Calculated properties

Within DFT (PBEsol), the (100) surface of LiAgF2 (Pmn21) (6.3 Å film) is found to have an ionization energy of 6.34 eV.

Within DFT (PBEsol), the (0001) surface of ilmenite-type MgGeO3 (R-3) (13.8 Å film) is found to have an ionization energy of 5.83 eV.

The (010) face of orthorhombic K2PtS2 (potassium platinum sulfide) (Immm, No. 71) (13.7 Å film) was studied in RPBE, where its ionization energy equals 3.93 eV.

Within DFT (PBEsol), tetragonal ordered Sc0.5Al0.5N(110) surface (P4/mmm, No. 123) (12.9 Å film) is found to have an ionization energy of 3.68 eV.